Q: What does MACE-MPA-0 (machine-learned potential) give for TaVCo₄ in F4̄3m, No. 216?
A: The shear modulus (Hill average) is 65.33 GPa, the Young's modulus (Hill average) is 176.1 GPa, the elastic constant C11 is 275.7 GPa, the elastic constant C12 is 150.9 GPa and the elastic constant C44 is 67.35 GPa.

Q: What does DFT-r2SCAN give for GaAl3O6 in R-3?
A: The shear modulus (Hill average) is 127.6 GPa, the Young's modulus (Hill average) is 317.3 GPa, the elastic constant C11 is 461.0 GPa, the elastic constant C12 is 146.2 GPa and the elastic constant C13 is 79.78 GPa.

Task: estimate the DFT-r2SCAN result for CaTiO3 in Pm-3m (on the lattice of SrTiO3).
Answer: shear modulus (Hill average) 104.2 GPa, Young's modulus (Hill average) 257.3 GPa, elastic constant C11 307.7 GPa, elastic constant C12 88.70 GPa and elastic constant C44 100.8 GPa
In experiments on CaTiO3 (perovskite, Pnma), the shear modulus is 104 GPa (isotropic aggregate).

Q: What does rigid-ion Morse (force field) give for Mg2SnGeO6 in R3?
A: The shear modulus (Hill average) is 78.96 GPa, the Young's modulus (Hill average) is 204.3 GPa, the elastic constant C11 is 328.5 GPa, the elastic constant C12 is 130.3 GPa, the elastic constant C13 is 85.13 GPa and the elastic constant C33 is 251.3 GPa.

Q: What does DFT-PBEsol give for niobium arsenide in I4₁md, No. 109?
A: The shear modulus (Hill average) is 91.77 GPa, the Young's modulus (Hill average) is 234.8 GPa, the elastic constant C11 is 292.7 GPa, the elastic constant C12 is 158.8 GPa, the elastic constant C13 is 117.6 GPa and the elastic constant C33 is 242.0 GPa.

Task: estimate the DFT-r2SCAN result for tin disulfide in Fd3̄m, No. 227.
Answer: shear modulus (Hill average) 26.66 GPa, Young's modulus (Hill average) 66.90 GPa, elastic constant C11 71.88 GPa, elastic constant C12 32.32 GPa and elastic constant C44 32.55 GPa

Q: What does MACE-MPA-0 (machine-learned potential) give for ScIrSi₃ in I4mm, No. 107?
A: The shear modulus (Hill average) is 39.24 GPa, the Young's modulus (Hill average) is 107.4 GPa, the elastic constant C11 is 161.0 GPa, the elastic constant C12 is 101.2 GPa, the elastic constant C13 is 117.6 GPa and the elastic constant C33 is 278.9 GPa.

Task: estimate the DFT-r2SCAN result for LiCdBi in F-43m.
Answer: shear modulus (Hill average) 20.08 GPa, Young's modulus (Hill average) 51.01 GPa, elastic constant C11 56.46 GPa, elastic constant C12 27.29 GPa, elastic constant C44 24.88 GPa and Poisson's ratio (Hill average) 0.270